cubic ScS(100) on top of rhombohedral GeTe(11-20) by r2SCAN+rVV10 with HSE06 band edges (remark: this method failed a lab check: a barrier's change between two metals on one substrate) => electron barrier 0.495 eV
La3Ta2N6 in #139 by r²SCAN => energy of formation -1.64 eV/atom
TiO2(101) (I41/amd)/orthorhombic Ta3N5(001) junction, coincidence cell 2 by r2SCAN+rVV10 => work of separation 1.47 J/m², shortest distance across 1.90 Å, interface dipole 1.04 eV
cubic CaO(100)/orthorhombic Ca2SnO4(010) junction, coincidence cell 2 by r2SCAN+rVV10 => work of separation 1.69 J/m², shortest distance across 2.14 Å, interface dipole -2.36 eV
Zr3P in Cmcm, (170) surface by r²SCAN => work function 3.61 eV
interface of Al0.6875Ga0.3125N with GaN on a (0001) In0.0625Al0.9375N substrate by HSE06 + spin-orbit coupling => electron barrier from the first layer into the second -0.844 eV, theoretical first layer's gap 4.74 eV, theoretical second layer's gap 3.30 eV
amorphous HfMgO3 on 4H-SiC by r2SCAN with hybrid band edges (remark: a learned potential made the glass) => hole barrier 2.39 eV
interface of InAs with In0.25Al0.75As0.25Sb0.75 on a (001) In0.875Al0.125As substrate by HSE06 + spin-orbit coupling => electron barrier from the first layer into the second 1.34 eV, hole barrier from the first layer into the second -0.250 eV, theoretical first layer's gap 0.308 eV, theoretical second layer's gap 1.40 eV
Ce(111) on YF3(111) (β-YF3 structure) by r2SCAN+rVV10 => spacing 1.81 Å
single-layer MoSe2 supported on VS2 by r2SCAN+rVV10 with HSE06 band edges (remark: this method failed a lab check: a barrier's change between two contacts, against spectra) => electron barrier 1.48 eV, hole barrier 0.327 eV
Pbcm PbO(100) on P63/mmc WS2(0001) by r2SCAN+rVV10 => work of separation 0.342 J/m², shortest distance across 3.57 Å, interface dipole -0.230 eV
AuPt gate on amorphous SiO2 by r²SCAN (remark: a learned potential made the glass) => effective work function 5.04 eV, work function of the parted electrode 5.28 eV, unrelaxed work of separation 0.229 J/m²